DFT results

r²SCAN+rVV10//rev-vdW-DF2 gives the I adatom on acetylacetonate-covered Ru(0001) (2.5 ligands nm⁻²) (1.59 nm² cell, acac: acetylacetonate) (remark: the same calculation in rev-vdW-DF2 missed its lab check on clean surfaces) an adsorption energy ΔE$_{ads}$ (exothermic negative) of -3.58 eV. r²SCAN+rVV10 predicts that Hf(NMe2)4 adsorbed on bare β-Si3N4(10-10) (undissociated, 0.76 molecules/nm²) (remark: not checked against measurements; at best metastable, as a reacted form is lower in r2SCAN+rVV10; a bond of the surface opens) has an adsorbate binding energy E$_{b}$ (more negative = stronger binding) of -5.01 eV. RPBE//rev-vdW-DF2 gives Nb(CH$_{3}$)$_{3}$Cl$_{2}$ on NbSi$_{2}$(10$\bar{1}$2) with Si termination and an Nb precoverage of 16.9 per nm² (cell cross-section 1.53 nm^2) (remark: the same calculation in rev-vdW-DF2 missed its lab check on clean surfaces; the surface itself rearranges; the layer rearranges into a lower form than its reference; an adsorbed state may be short-lived; it may split as it lands; the layer is metastable) an adsorption energy ΔE$_{ads}$ (exothermic negative) of -3.31 eV and a change in adsorption energy relative to the clean surface (positive = weaker binding) of -3.73 eV. r²SCAN+rVV10//rev-vdW-DF2 predicts that Ni(tmeda)Cl2 adsorbed on Al-terminated Ni2Al3(10-11) (tmeda: tetramethylethylenediamine) (remark: the same calculation in rev-vdW-DF2 missed its lab check; may be bound too weakly, as this method favours another spin) has an adsorption energy ΔE$_{ads}$ (exothermic negative) of -4.47 eV and an energy of formation from Ni(s), CH$_{4}$(g), NH$_{3}$(g), HCl(g) and H$_{2}$(g) of 0.61 eV. rev-vdW-DF2 gives CH$_{3}$Br adsorbed on Si-terminated ZrSi$_{2}$(021) (c < a < b) (remark: this method missed its lab check) an adsorption energy ΔE$_{ads}$ (exothermic negative) of -0.59 eV and a reaction energy to form it from the gases CH$_{4}$, HBr and H$_{2}$ of 0.17 eV. rev-vdW-DF2 predicts that TiCpCl3 adsorbed on Al-terminated Al3Ti(110) precovered with 7.1 CH3 per nm² (cell cross-section 1.4 nm^2) (remark: this method missed its lab check on clean surfaces; an adsorbed state may be short-lived; the layer has a lower arrangement that the search missed; the layer is metastable) has an adsorption energy ΔE$_{ads}$ (exothermic negative) of -0.46 eV. ωB97M-V//r²SCAN+rVV10 gives Cl2 adsorbed on hydroxylated monoclinic HfO2(001), with 7.6 bridging OH per nm² (coverage 0.95 per nm², intact) (remark: not checked against measurements) an adsorbate binding energy E$_{b}$ (more negative = stronger binding) of -0.36 eV. r²SCAN+rVV10//rev-vdW-DF2 gives Al(N(CH3)2)2(Me-amd) adsorbed on Al-terminated NiAl(100) (Me-amd: N,N'-dimethylacetamidinate) (remark: the same calculation in rev-vdW-DF2 missed its lab check) an adsorption energy ΔE$_{ads}$ (exothermic negative) of -4.37 eV and a ΔE$_{f}$ [Al(s), CH$_{4}$(g), NH$_{3}$(g), H$_{2}$(g) reference] of 3.39 eV. optB88-vdW//rev-vdW-DF2 gives CH$_{3}$CH$_{2}$CH$_{3}$ on Co/Si-terminated CoSi$_{2}$(110) (remark: the same calculation in rev-vdW-DF2 missed its lab check) an adsorption energy ΔE$_{ads}$ (exothermic negative) of -0.45 eV and a formation energy relative to CH$_{4}$(g) and H$_{2}$(g) of 0.88 eV. RPBE//rev-vdW-DF2 gives SiH$_{3}$Cl on Ni-terminated δ-Ni$_{2}$Si(100) (b < a < c setting) with 2.9 PF$_{3}$ nm⁻² preadsorbed (cell cross-section 1.05 nm^2) (remark: the same calculation in rev-vdW-DF2 missed its lab check on clean surfaces; an adsorbed state may be short-lived; it may split as it lands) an adsorption energy ΔE$_{ads}$ (exothermic negative) of -0.85 eV and a change in adsorption energy relative to the clean surface (positive = weaker binding) of 0.22 eV. r²SCAN+rVV10 gives HBr adsorbed on α-quartz SiO2(10-10) with 7.6 vicinal silanols per nm² (coverage 0.76 per nm², intact) (remark: this method missed its lab check) an adsorbate binding energy E$_{b}$ (more negative = stronger binding) of -0.36 eV. optB88-vdW//rev-vdW-DF2 predicts that Si$_{2}$H$_{6}$ on Ni/Si-terminated NiSi(111) in the presence of preadsorbed CH$_{2}$CHCH$_{2}$ (1.7 × 10¹⁴ cm⁻²) (cell cross-section 1.16 nm^2) (remark: the same calculation in rev-vdW-DF2 missed its lab check on clean surfaces; an adsorbed state may be short-lived; it may split as it lands) has an adsorption energy ΔE$_{ads}$ (exothermic negative) of -0.57 eV. rev-vdW-DF2 gives one more CH$_{3}$ adsorbate on a Rh(211) slab preloaded with 7.5 CH$_{3}$ per nm² (cell cross-section 1.07 nm^2) (remark: this method missed its lab check on clean surfaces) an adsorption energy ΔE$_{ads}$ (exothermic negative) of -1.31 eV and a change in adsorption energy relative to the clean surface (positive = weaker binding) of 1.11 eV. r²SCAN+rVV10 predicts that RuCp2 adsorbed on Si(111), with one F on each top Si atom (coverage 0.87 per nm², intact) (remark: not checked against measurements; the gap nearly closes, so it's sensitive to the cell and method; an idealized termination) has an adsorbate binding energy E$_{b}$ (more negative = stronger binding) of -0.38 eV. HSE06-D3//r²SCAN+rVV10 gives SiMe3(NMe2) adsorbed on GaN(10-10), with one F on each top Ga and one H on each top N (undissociated, 1.01 molecules/nm²) (remark: not checked against measurements) an adsorbate binding energy E$_{b}$ (more negative = stronger binding) of -0.75 eV. optB88-vdW//rev-vdW-DF2 predicts that Hacac adsorbed on Al/Cu-terminated θ-CuAl2(101) (Hacac: acetylacetone (enol)) (remark: the same calculation in rev-vdW-DF2 missed its lab check) has an adsorption energy ΔE$_{ads}$ (exothermic negative) of -1.42 eV and a reaction energy to form it from the gases CH$_{4}$, H$_{2}$O and H$_{2}$ of 3.81 eV.